Computed values

hydroxylated α-Al2O3(0001), with 15.3 bridging OH per nm², surface O atom (bonded to 2 Al, and to Si of the adsorbate; accepting an H bond from O; 0.2 Å above the adsorbate-free surface's top heavy atom) beside the adsorbed product of the step O-H* + SiMe2(NMe2)2 → O-SiMe2(NMe2)* + HNMe2, coverage 0.73 per nm² by r2SCAN+rVV10 (remark: the product may have lower forms) -> shortest O–Al bond length 1.85 Å, max. O-Al bond distance 2.07 Å, oxygen–silicon bond distance to the adsorbate 1.64 Å, hydrogen-bond distance to the H of the donor O–H group 2.24 Å